Calculations on Al(CH2CHCH2)(CH3)2(ads) → Al(CH2CHCH2)(CH3)(ads) + CH3(ads) on NiAl(100) with Al termination with r²SCAN+rVV10//rev-vdW-DF2 (remark: this method puts whole depositions too far uphill) yield a Δ_rE for separately adsorbed species of -0.22 eV.

Calculations on the etch step *TaOCl + *Cl → TaOCl2(g) (the Ta is an adatom, and takes Cl from the terrace) on Ta(110) with a terrace Cl density of 4.9 per nm² (1.23 nm² cell) with RPBE//r²SCAN+rVV10 (remark: not checked against measurements; the open-shell product is less sure) yield a reaction energy with the separated products as the final state of 3.24 eV and a desorption energy of the volatile product of 2.74 eV.

With RPBE//r²SCAN+rVV10, we obtain for the etch step CF4(g) → CF3 (on 1 Ru) + F (on 1 Ru), where the CF3 is held only through its F, with no bond from its C to the surface (CF4 breaking its C-F bond) on bare RuO2(110) (1.18 nm² cell) (remark: not checked against measurements; a far lower form of the product probably exists; its electronic state is in doubt; r2SCAN+rVV10's magnetism here may be an artefact) an energy change from the separated reactants to the product of 1.85 eV.

With rev-vdW-DF2, we obtain for CH3C(C)O(ads) → CH3CO(ads) + C(ads) on Pt(111) (remark: not checked against measurements) a Δ_rE for separately adsorbed species of 0.01 eV.

Calculations on the reaction Ni(CH2CHCH2)2* → Ni(CH2CHCH2)* + CH2CHCH2* on Si-terminated NiSi2(111) precovered with 15.6 Ni per nm² (1.15 nm² cell) with RPBE//rev-vdW-DF2 (remark: this method puts whole depositions too far uphill; an adsorbed state may be short-lived) yield a Δ_rE for separately adsorbed species of -0.36 eV.

Calculations on the etch step SF4(g) → F (on 3 Mo) + SF3 (near the surface, with no covalent bond to it) (SF4 breaking its S-F bond) on single-layer MoS2 with 1 of every 16 top-layer S atoms removed (1.40 nm² cell) with HSE06-D3(BJ)//r²SCAN+rVV10 (remark: not checked against measurements; its electronic state is in doubt; the path was followed in a higher electronic state) yield an E_rxn (product minus isolated reactants) of -0.51 eV.

With optB88-vdW//rev-vdW-DF2, we obtain for the reaction Rh(EtCp)(chd)* → Rh(EtCp)* + chd* on Rh(100) (chd: 1,3-cyclohexadiene) (remark: this method puts whole depositions too far uphill) a Δ_rE for separately adsorbed species of -2.70 eV.

Calculations on the reaction H* + H* → H2(g) (recombinative desorption) at two neighbouring top atoms (In-H and In-H) on H-covered InN(0001) surface (H on three top atoms in four, 1.30 nm² cell) with rev-vdW-DF2//r²SCAN+rVV10 (remark: not checked against measurements) yield an energy change of reaction, final state = separated products of 0.46 eV.

With r²SCAN+rVV10//rev-vdW-DF2, we obtain for detachment of acac from SiH in SiHOC(CH3)(CHC(CH3)(O))* on Ru(10-11), with both fragments remaining adsorbed (acac: acetylacetonate) (remark: not checked against measurements) a Δ_rE for separately adsorbed species of -0.98 eV.

With r²SCAN+rVV10//rev-vdW-DF2, we obtain for the reaction NH3* + I* → NH2* + HI* on Si-terminated Mo5Si3(110) (remark: not checked against measurements) a Δ_rE for separately adsorbed species of 1.19 eV.

Calculations on the ligand transfer F* + TiCl4 → Cl* + TiFCl3, which hands Cl to a top Ga atom (originally bonded to 3 N and 3 F) on GaN(0001), with three F for every four top Ga atoms (1.40 nm² cell) with rev-vdW-DF2//r²SCAN+rVV10 (remark: not checked against measurements; other bonds change too; the polar slab has an unscreened field) yield a reaction energy from the strongest-bound state located to the separated products of 2.18 eV.

Calculations on the ALD surface step CH3OH* + O* → CH3O* + OH* on Mo(110) with 10.7 nm⁻² of preadsorbed O (1.12 nm² cell) with r²SCAN+rVV10//rev-vdW-DF2 (remark: not checked against measurements; the layer rearranges into a lower form than its reference; the layer has a lower arrangement that the search missed) yield a Δ_rE for separately adsorbed species of -0.86 eV.